DFT (PBEsol) run on chalcopyrite CuGaS2, under uniaxial strain of +1.5% in the [100] direction finished: electron effective mass = 0.13 m₀ [experimental value: unstrained CuGaS2 (I-42d): electron mass = 0.13 m_e (phase-shift-difference)]
HSE06 hybrid DFT run on Cl4 H2 Pb2 [P21/c, #14] (remark: doubtful: it includes the strain energy of another functional's geometry) finished: E_form = -0.57 eV atom⁻¹
HSE06 hybrid DFT run on Co1 Hf6 Se2 [P-62m, #189], under uniaxial strain of +1.6% in the [1-100] direction finished: N(E) within ~0.2 eV of EF = 0.396 states/eV per atom, strain energy = 2.399 meV/atom, uniaxial stress (tension positive) = 2.617 GPa
r2SCAN+rVV10 run on In4 N2 P1 Sb1 [Cm, #8] finished: N(E) within ~0.2 eV of EF = 0.161 states/eV per atom
rSCAN run on Cu1 O6 Sr1 Te1 [P-31m, #162] finished: N(E) within ~0.4 eV of EF = 0.290 states/eV per atom, spin polarisation near the Fermi level = 49.79 %, maximum site-projected spin moment = 0.206 Bohr magnetons
DFT-LDA run on Hf2SC MAX phase [P63/mmc, #194] (remark: doubtful: it includes the strain energy of another functional's geometry) finished: E_form = -1.58 eV atom⁻¹
DFT (PBEsol) run on Hf1 O16 Ti7 [P1, #1] finished: average volume per atom = 10.9 A^3/atom
r2SCAN meta-GGA run on Fe1 Ni1 Sb2 Zr4 [Pm, #6] finished: average volume per atom = 19.9 A^3/atom
MACE-MPA-0 (machine-learned potential) run on C3 In6 N2 [R-3m, #166] (remark: without LO-TO splitting) finished: maximum zone-center phonon frequency (no LO-TO splitting) = 501 cm^-1
HSE06+D3(BJ) run on S1 Ta1 Te3 Ti1 [P3m1, #156] finished: E_form = -0.79 eV atom⁻¹
r2SCAN meta-GGA run on mu-Nb7Co6, [1-100] axis strained by +2%, remaining dimensions unchanged finished: N(E) within ~0.4 eV of EF = 1.028 states/eV per atom, strain energy = 5.911 meV/atom, uniaxial stress (tension positive) = 7.201 GPa
SevenNet-l3i5 (machine-learned potential) run on Cs1 Sb1 V1 [P4/nmm, #129] finished: E_form = -0.23 eV atom⁻¹
r2SCAN meta-GGA run on SnPb3SSe3 [I4mm] finished: mass per unit volume = 7.350 g cm⁻³, avg. NN distance rNN = 2.927 Å, a-axis lattice constant = 6.097 Å, lattice parameter c = 12.27 Å, mean bond length between the Pb site and its 6 nearest neighbours = 3.061 Å
SevenNet-0 (machine-learned potential) run on Fe5 Pd1 Pt2 [Imm2, #44] finished: average volume per atom = 13.7 A^3/atom
r2SCAN+D3(BJ) run on CdSnO2 [Pmm2], at 16 GPa finished: mass per unit volume = 8.426 g cm⁻³, avg. NN distance rNN = 2.115 Å, minimum distance from O to its nearest neighbors = 2.065 Å, largest O–ligand distance in the first coordination shell = 2.484 Å, volume strain εV = -22.48 %
rMS-RPBEl run on Ge4 Ni1 Zr1 [P4/mmm, #123], +1% (001) biaxial strain finished: calculated band-gap energy = 0.00 eV
mBEEF run on Cd1 Ga2 Hf1 O6 [P-6m2, #187] (remark: doubtful: the cell isn't fully relaxed) finished: 589 nm reflectivity = 10.34 %, n(589 nm) = 1.937, extinction coefficient κ (λ = 589 nm) = 0.123, n(193 nm) = 2.041, extinction coefficient κ (λ = 193 nm) = 0.797
SCAN+rVV10 run on rhombohedral perovskite KNbO3 finished: calculated band-gap energy = 2.69 eV
r2SCAN meta-GGA run on Al5 As1 N3 P1 [C2221, #20] finished: E_form = -0.99 eV atom⁻¹
PBEsol+SOC run on NpCuPO [P4/nmm] finished: net magnetic moment μ = 0.67 μB/atom
r2SCAN meta-GGA run on L12 Ni3Si, -2% (110) biaxial strain finished: N(E) within ~0.2 eV of EF = 0.528 states/eV per atom, average band velocity magnitude at EF = 1.632 10⁵ m/s, strain energy = 12.30 meV/atom, mean in-plane stress (negative in compression) = -9.654 GPa
HSE06 hybrid DFT run on C6 Mo1 Si2 Ta2 W1 [Cm, #8] finished: N(E) within ~0.4 eV of EF = 0.258 states/eV per atom
PBEsol+DMFT run on Mo3 Ti4 [Cm, #8], under an applied pressure of 10 GPa finished: maximum PM-phase persistent d-shell moment = 0.165 Bohr magnetons, maximum equal-time d-shell moment = 1.745 Bohr magnetons, effective mass enhancement = 1.148
rVV10 run on Te8 Ti3 Zr1 [R-3m, #166] (remark: doubtful) finished: N(E) within ~0.4 eV of EF = 0.516 states/eV per atom